Ti(PO4)F (space group C2/c), holes | HSE06 + SOC | absolute Seebeck coefficient S(T = 300 K) at doping level N = 1e+18 cm⁻³ 748 μV K⁻¹ | absolute Seebeck coefficient S(T = 300 K) at doping level N = 1e+19 cm⁻³ 549 μV K⁻¹ | absolute Seebeck coefficient S(T = 300 K) at doping level N = 1e+20 cm⁻³ 353 μV K⁻¹ | absolute Seebeck coefficient S(T = 300 K) at doping level N = 1e+21 cm⁻³ 169 μV K⁻¹